First-principles data

Crystal, Symmetry, System, Method, Remark, Result
BaPbSn2O6, P4/mmm, uniaxial strain ε = -1% along [100], SevenNet-l3i5 (machine-learned potential), -, "energy relative to the unstrained cell 0.995 meV/atom; uniaxial stress, positive in tension -2.247 GPa"
Ge2BiSbTeSe4, Cm, "-3.6% biaxial strain in the (100) plane, other dimensions held", PBEsol, doubtful, energy relative to the unstrained cell 31.73 meV/atom
rutile SnO2, -, "(110) biaxial strain, ε_∥ = +2.4%, ε_⊥ = 0", HSEsol, doubtful: it includes the strain energy of another functional's geometry, energy relative to the unstrained cell 46.69 meV/atom
B2 NiMn, Pm-3m, -4.5% uniaxial strain along [111], MEAM (force field), -, "energy relative to the unstrained cell 19.02 meV/atom; uniaxial stress, positive in tension -11.99 GPa"
zinc-blende ZnO, -, biaxially strained by -1.5% in the (111) plane, PBE, -, "energy relative to the unstrained cell 4.063 meV/atom; mean in-plane stress, positive in tension -3.562 GPa"
wurtzite InN, P63mc, -3% biaxial strain in the (10-10) plane, PET-OMat-S (machine-learned potential), -, "energy relative to the unstrained cell 19.39 meV/atom; mean in-plane stress, positive in tension -6.454 GPa"
ordered GaSe0.5S0.5, P-6m2, uniaxial strain ε = -0.8% along [11-20], PBE+D3(BJ), -, "energy relative to the unstrained cell 0.494 meV/atom; uniaxial stress, positive in tension -0.752 GPa"
alpha-LiGaO2, R-3m, -1.5% uniaxial strain along [0001], PBEsol, -, "energy relative to the unstrained cell 1.480 meV/atom; uniaxial stress, positive in tension -3.107 GPa"
Ga3AlP2As2, Cm, uniaxial strain ε = +1.5% along [001], PET-OMat-S+D3(BJ) (machine-learned potential), -, "energy relative to the unstrained cell 1.778 meV/atom; uniaxial stress, positive in tension 1.755 GPa"
ordered Sn0.5Ge0.5O2, Cmmm, biaxially strained by -1% in the (001) plane, PBE, -, "energy relative to the unstrained cell 2.344 meV/atom; mean in-plane stress, positive in tension -3.080 GPa"
ordered Ta0.5Nb0.5B, Amm2, under +1.5% shear between [001] and [100], PET-OMAD-S (machine-learned potential), -, energy relative to the unstrained cell 1.359 meV/atom; shear stress 2.582 GPa
Sc2AgGeN4, P-6m2, under +1.5% shear between [0001] and [11-20], PBEsol, -, energy relative to the unstrained cell 0.576 meV/atom; shear stress 0.974 GPa